{"formula": "triclinic Mg15PtHf8O32", "sg": "#1", "xc": "r²SCAN", "shear modulus μ [GPa]": 63, "modulus of elasticity in tension [GPa]": 165}